Calculated properties

DFT-r2SCAN run on orthorhombic Ba7Ga4Ge9 [Fmm2, No. 42] finished: plasma frequency = 1.59 eV, r.m.s. Fermi speed = 2.68 ×10⁵ m/s, ρλ = 62.3 ×10⁻¹⁶ Ω m², lowest plasma frequency ωp = 0.90 eV, ħω_p (max) = 2.38 eV, best-axis ρλ = 31.3 ×10⁻¹⁶ Ω m²
DFT-r2SCAN run on tetragonal BiOSc2 [P4/nmm, No. 129] finished: plasma frequency = 3.31 eV, r.m.s. Fermi speed = 4.21 ×10⁵ m/s, ρλ = 19.7 ×10⁻¹⁶ Ω m², lowest plasma frequency ωp = 0.93 eV, ħω_p (max) = 4.00 eV, best-axis ρλ = 13.5 ×10⁻¹⁶ Ω m²
r2SCAN+rVV10 run on Y3GeTe2 [C2/m] finished: plasma frequency = 3.58 eV, r.m.s. Fermi speed = 6.46 ×10⁵ m/s, ρλ = 25.5 ×10⁻¹⁶ Ω m², lowest plasma frequency ωp = 3.18 eV, ħω_p (max) = 3.83 eV, best-axis ρλ = 22.8 ×10⁻¹⁶ Ω m²
DFT-r2SCAN run on Ba3Ga2Al3 [Cmcm] finished: plasma frequency = 2.40 eV, r.m.s. Fermi speed = 3.91 ×10⁵ m/s, ρλ = 35.5 ×10⁻¹⁶ Ω m², lowest plasma frequency ωp = 1.60 eV, ħω_p (max) = 3.22 eV, best-axis ρλ = 20.8 ×10⁻¹⁶ Ω m²
DFT-r2SCAN run on Y2MgIr4Sn3 [P-4m2] finished: plasma frequency = 3.79 eV, r.m.s. Fermi speed = 4.76 ×10⁵ m/s, ρλ = 17.2 ×10⁻¹⁶ Ω m², lowest plasma frequency ωp = 3.29 eV, ħω_p (max) = 4.02 eV, best-axis ρλ = 15.2 ×10⁻¹⁶ Ω m²
DFT-r2SCAN run on YbBe2Si2 [P4/nmm] finished: plasma frequency = 3.39 eV, r.m.s. Fermi speed = 5.18 ×10⁵ m/s, ρλ = 23.7 ×10⁻¹⁶ Ω m², lowest plasma frequency ωp = 2.23 eV, ħω_p (max) = 3.84 eV, best-axis ρλ = 18.7 ×10⁻¹⁶ Ω m²
DFT-r2SCAN run on trigonal AlCu6Sc2 [P-3m1, No. 164] finished: plasma frequency = 4.34 eV, r.m.s. Fermi speed = 4.87 ×10⁵ m/s, ρλ = 14.4 ×10⁻¹⁶ Ω m², lowest plasma frequency ωp = 4.20 eV, ħω_p (max) = 4.61 eV, best-axis ρλ = 13.0 ×10⁻¹⁶ Ω m²
r2SCAN+rVV10 run on monoclinic InMn2Se6Tl2 [C2/m, No. 12] finished: plasma frequency = 2.04 eV, r.m.s. Fermi speed = 3.47 ×10⁵ m/s, ρλ = 45.2 ×10⁻¹⁶ Ω m², lowest plasma frequency ωp = 1.26 eV, ħω_p (max) = 2.85 eV, best-axis ρλ = 26.3 ×10⁻¹⁶ Ω m²